DFT results

formula & space group & case & theory & remark & result \\
\hline
SiC & F-43m, No. 216 & in shear on (111) along [-1-12], other stresses relaxed & RPBE & - & true shear stress at a shear strain of 1.4% 2.15 GPa; true shear stress at a shear strain of 3.5% 5.55 GPa; true shear stress at a shear strain of 7% 11.6 GPa; true shear stress at a shear strain of 10.5% 18.1 GPa; true shear stress at a shear strain of 14% 24.8 GPa; true shear stress at a shear strain of 17.5% 31.5 GPa \\
Mo & Im-3m, No. 229 & in shear on (112) along [-1-11], other stresses relaxed & DFT (r2SCAN) & - & true shear stress at a shear strain of 19.2% 16.3 GPa; true shear stress at a shear strain of 21% 15.6 GPa \\
RuAl & Pm-3m & in shear on (110) along [001], other stresses relaxed & DFT (r2SCAN) & run without spin, though a magnetic state lies lower at the highest stress & true shear stress at a shear strain of 1.4% 1.87 GPa; true shear stress at a shear strain of 3.5% 4.65 GPa; true shear stress at a shear strain of 7% 9.02 GPa; true shear stress at a shear strain of 10.5% 12.8 GPa; true shear stress at a shear strain of 14% 15.7 GPa; true shear stress at a shear strain of 17.5% 17.7 GPa \\
Cu & Fm-3m, No. 225 & in shear on (111) along [-1-12], other stresses relaxed & RPBE & past the first instability in r2SCAN & true shear stress at a shear strain of 14% 5.71 GPa; true shear stress at a shear strain of 17.5% 6.86 GPa; true shear stress at a shear strain of 21% 7.68 GPa; true shear stress at a shear strain of 24.5% 8.09 GPa; true shear stress at a shear strain of 28% 8.16 GPa; true shear stress at a shear strain of 31.5% 7.93 GPa \\
TaN & P-6m2, No. 187 & WC-type structure, in shear on (10-10) along [-12-10], other stresses relaxed & RPBE & - & true shear stress at a shear strain of 1.4% 2.89 GPa; true shear stress at a shear strain of 3.5% 7.47 GPa; true shear stress at a shear strain of 7% 15.2 GPa; true shear stress at a shear strain of 10.5% 22.1 GPa; true shear stress at a shear strain of 14% 28.3 GPa; true shear stress at a shear strain of 17.5% 33.3 GPa \\
AlNi & Pm-3m, No. 221 & in shear on (110) along [001], other stresses relaxed & RPBE & past the first instability in r2SCAN & true shear stress at a shear strain of 21% 14.6 GPa; true shear stress at a shear strain of 24.5% 14.7 GPa; true shear stress at a shear strain of 28% 14.3 GPa \\
Au & Fm-3m, No. 225 & in shear on (111) along [-1-12], other stresses relaxed & DFT (r2SCAN) & - & true shear stress at a shear strain of 1.4% 0.18 GPa; true shear stress at a shear strain of 3.5% 0.51 GPa; true shear stress at a shear strain of 7% 1.15 GPa \\
C & Fd-3m, No. 227 & in shear on (001) along [100], other stresses relaxed & DFT (r2SCAN) & - & true shear stress at a shear strain of 21% 107.9 GPa; true shear stress at a shear strain of 24.5% 119.5 GPa; true shear stress at a shear strain of 28% 128.2 GPa \\
MgO & Fm-3m, No. 225 & in shear on (110) along [001], other stresses relaxed & DFT (r2SCAN) & - & true shear stress at a shear strain of 1.4% 2.23 GPa; true shear stress at a shear strain of 3.5% 5.57 GPa; true shear stress at a shear strain of 7% 11.1 GPa; true shear stress at a shear strain of 10.5% 16.7 GPa; true shear stress at a shear strain of 14% 22.1 GPa; true shear stress at a shear strain of 17.5% 27.5 GPa \\
Ni & Fm-3m, No. 225 & in shear on (001) along [100], other stresses relaxed & RPBE & - & true shear stress at a shear strain of 1.4% 1.67 GPa; true shear stress at a shear strain of 3.5% 4.08 GPa; true shear stress at a shear strain of 7% 7.47 GPa; true shear stress at a shear strain of 10.5% 9.43 GPa; true shear stress at a shear strain of 12.2% 9.73 GPa; true shear stress at a shear strain of 14% 9.55 GPa \\
AlN & P6$_{3}$mc, No. 186 & periodically ordered alloy containing 1 Sc_Al per 2 Al lattice sites, wurtzite structure, neutral AlScN2 cell of symmetry P3m1, Sc fills whole (0001) planes, in shear on (10-10) along [-12-10], other stresses relaxed & DFT (r2SCAN) & - & true shear stress at a shear strain of 1.4% 1.10 GPa; true shear stress at a shear strain of 3.5% 2.72 GPa; true shear stress at a shear strain of 7% 5.14 GPa; true shear stress at a shear strain of 10.5% 6.99 GPa; true shear stress at a shear strain of 14% 8.11 GPa; true shear stress at a shear strain of 16.5% 8.36 GPa \\
ZrB$_{2}$ & P6/mmm, No. 191 & AlB2-type structure, in shear on (11-22) along [11-2-3], other stresses relaxed & DFT (r2SCAN) & - & true shear stress at a shear strain of 1.4% 2.62 GPa; true shear stress at a shear strain of 3.5% 6.53 GPa; true shear stress at a shear strain of 7% 12.9 GPa; true shear stress at a shear strain of 10.5% 18.6 GPa; true shear stress at a shear strain of 14% 24.3 GPa; true shear stress at a shear strain of 17.5% 29.8 GPa \\
Ta & Im-3m, No. 229 & in shear on (001) along [100], other stresses relaxed & DFT (PBEsol) & - & true shear stress at a shear strain of 1.4% 1.09 GPa; true shear stress at a shear strain of 3.5% 2.57 GPa; true shear stress at a shear strain of 7% 4.83 GPa; true shear stress at a shear strain of 10.5% 6.35 GPa; true shear stress at a shear strain of 14% 8.86 GPa; true shear stress at a shear strain of 17.5% 11.5 GPa \\
Si & Fd-3m, No. 227 & periodically ordered alloy containing 1 Al_Si per 16 Si lattice sites, neutral Si15Al cell of symmetry F-43m, in shear on (111) along [11-2], other stresses relaxed & DFT (r2SCAN) & - & true shear stress at a shear strain of 42% 7.99 GPa \\
TiSi$_{2}$ & Fddd, No. 70 & C54 structure, axes b < a < c, in shear on (011) along [01-1], other stresses relaxed & RPBE & past the first instability in r2SCAN & true shear stress at a shear strain of 21% 19.2 GPa; true shear stress at a shear strain of 24.5% 20.0 GPa; true shear stress at a shear strain of 28% 19.9 GPa; true shear stress at a shear strain of 31.5% 19.5 GPa \\
Rh & Fm-3m, No. 225 & under a constant hydrostatic tension of 2 GPa, in shear on (111) along [11-2], other stresses relaxed, stress and strain counted from the hydrostatic state & RPBE & - & true shear stress at a shear strain of 15.1% 10.9 GPa; true shear stress at a shear strain of 17.5% 10.6 GPa; true shear stress at a shear strain of 21% 8.94 GPa \\